Simulation summary

## La2OsPd (space group Amm2)
HISS results
calculated band gap Eg: 0.00 eV